MACE-MPA-0 (machine-learned potential) predicts that Ag on the Au site in PtPd2Au [C2/m] (site fraction 1/9) has a substitution energy E_sub of -0.06 eV.

r2SCAN+SOC predicts that Si on the As site in NiAs-type AlAs [P6_3/mmc] (site fraction 1/36) (remark: doubtful: it includes the strain energy of another functional's geometry) has a substitution energy E_sub of 1.60 eV.

DFT (PBEsol) gives Fe6Co [R-3] a V/N of 10.9 Å3/atom.

DFT (r2SCAN) predicts that La on the Ba site in K2BaBiH [P2/m] (site fraction 1/6) has a theoretical largest energy gap near the Fermi level of 0.729 eV and a theoretical gap between the highest occupied and lowest unoccupied levels of 0.000 eV.

MEAM (force field) predicts that V2Pd5 [C2/c] has a V/N of 14.5 Å3/atom.

DFT (r2SCAN) gives AlGa3Ge2O10 [Cm] a V/N of 10.5 Å3/atom.

r2SCAN+rVV10 gives Zn substituting for Cd (next to 4 Te) in PbCd2STe2 [P3m1] (1 in 8) a theoretical largest energy gap near the Fermi level of 1.287 eV and a theoretical gap between the highest occupied and lowest unoccupied levels of 1.287 eV.

DFT (PBEsol) predicts that Se on the N site (next to 1 Al, 4 Sc and 1 Y) in YSc2AlN4 [Cmmm] (site fraction 1/16) has a substitution energy E_sub of 2.59 eV.

DFT (r2SCAN) predicts that Al on the Ga site in Sr2Au3Ga [Pmm2] (site fraction 1/4) has a length of lattice vector a of 4.055 Å, a lattice constant b of 4.630 Å, a unit-cell parameter c of 8.075 Å, an average distance from the impurity site to the 3 nearest atoms of 2.527 Å and a per-atom volume change ΔV/V0 of 0.262 %.

mBEEF predicts that a MnAl(110) slab [Pm-3m] (film thickness 10.3 Å) has an E_vac − EF of 4.59 eV.

DFT (r2SCAN) predicts that a Mg5Hf3(110) slab [P4/mmm] (film thickness 11.0 Å) has a density of states N(E) averaged over approximately EF ± 0.2 eV of 0.686 states/eV per atom.

DFT (PBEsol) predicts that a TiCoPtGa(100) slab [I-4m2] (film thickness 3.9 Å) has a γ_surf of 2.19 J m⁻².

hybrid DFT (HSE06) gives a K2Li2HfSe4(010) slab [C2/m] (film thickness 8.0 Å) an ionization potential (IP) of 4.88 eV.

DFT (PBEsol) gives a (100) thin film of ZrAuCu (t ≈ 8 Å, outermost Au atoms replaced with Ti) an E_vac − EF of 3.76 eV.

hybrid DFT (HSE06) predicts that Ti on the Ta site (site 2 of 2) in HfTa2NbC4 [Pmm2] (site fraction 1/8) has a substitution energy E_sub of -0.65 eV.

PET-OMat-S (machine-learned potential) gives Ti2Co3NiSi2Ge2 [C2] a V/N of 13.5 Å3/atom.

DFT (r2SCAN) gives Ba2Sr2PdAu3 [Pmm2] a mean Ba–neighbor distance (7 nearest neighbors) of 3.354 Å.

DFT (PBEsol) gives InGaSe2 [Pmn2_1] a V/N of 23.6 Å3/atom.

BEEF-vdW predicts that YTi2Co2 [I4/mmm] has a density of states N(E) averaged over approximately EF ± 0.2 eV of 0.868 states/eV per atom.

optB86b-vdW gives an Ir2Rh(001) slab [I4_1/amd] (film thickness 11.4 Å) an E_vac − EF of 5.54 eV.

mBEEF gives a LaIrGe(11-20) slab [P6_3/mmc] (film thickness 8.5 Å) an E_vac − EF of 3.86 eV.

GW (G0W0@r2SCAN) gives Ir substituting for P (site 1 of 5) in BeP2 [C2/c] (1 in 16) a theoretical largest energy gap near the Fermi level of 1.300 eV and a theoretical gap between the highest occupied and lowest unoccupied levels of 1.300 eV.

DFT (r2SCAN) gives Ca2ZrSnPN3 [Pm] a ρ of 4.719 g cm⁻³, a mean nearest-neighbour distance of 2.283 Å, a length of lattice vector a of 6.346 Å, a lattice constant b of 3.377 Å, a unit-cell parameter c of 6.373 Å and a β (conventional cell) of 110.7 degrees.

r2SCAN+SOC predicts that the (0001) surface of Rh [R-3m] (13.1 Å film) has an E_vac − EF of 5.07 eV. As measured, Rh (Fm-3m) has a work function of 4.98 eV (thermionic).

DFT (PBEsol) gives Sr2P [R-3m] a density of states N(E) averaged over approximately EF ± 0.2 eV of 0.548 states/eV per atom and an avg. Fermi velocity vF of 3.249 10⁵ m/s.

DFT (r2SCAN) predicts that Fe3CoNi3 [R3m] has a V/N of 11.2 Å3/atom.

r2SCAN+rVV10 predicts that a 2D sheet of SnGeTe3 [P-31m] (1-layer slab) (remark: doubtful) has an E_vac − EF of 5.00 eV.

DFT (PBEsol) gives P substituting for C in Zr4SiC2 [Cmcm] (1 in 8) (remark: doubtful: it relaxed to a cell whose proportions differ from the given one's by over 8%) a density of states N(E) averaged over approximately EF ± 0.4 eV of 0.488 states/eV per atom.

DFT (r2SCAN) predicts that a Hf6In2N(0001) slab [P-3m1] (film thickness 5.1 Å) has a density of states N(E) averaged over approximately EF ± 0.2 eV of 1.063 states/eV per atom.

HISS predicts that neutral Zn on the Pt site in SrPtCuZn [R3m] (32-atom simulation cell) has a density of states N(E) averaged over approximately EF ± 0.4 eV of 0.320 states/eV per atom.

DFT (r2SCAN) predicts that Pb on the B site (site 2 of 5) in MgB7 [C2/m] (site fraction 1/56) has a length of lattice vector a of 10.17 Å, a lattice constant b of 10.68 Å, a unit-cell parameter c of 6.084 Å, an average distance from the impurity site to the 3 nearest atoms of 2.171 Å and a per-atom volume change ΔV/V0 of 5.303 %.

HSE12s gives SiSSe [Cmmm] a theoretical largest energy gap near the Fermi level of 3.134 eV and a theoretical gap between the highest occupied and lowest unoccupied levels of 3.134 eV.